DFT results

optB88-vdW//rev-vdW-DF2 gives the reaction Ru(CH2CHCHCH2)(PhEt)* + O* → Ru(CH2CHCHCH)(PhEt)* + OH* on Ru(0001) precovered with 5.0 O per nm² (1.59 nm² cell, PhEt: ethylbenzene) (remark: the same calculation in rev-vdW-DF2 missed its lab check on clean surfaces' barriers; the clean surface's cell may differ in width) an E_TS(covered) − E_TS(clean), both relative to the gas phase of 1.03 eV.